DFT results

Crystal  Space group  Method  Result
CoGaGe2  #63  r²SCAN  formation enthalpy 0.15 eV per atom
Sr2Y2CP2  I4/mmm  r²SCAN  V/N 25.0 Å³/atom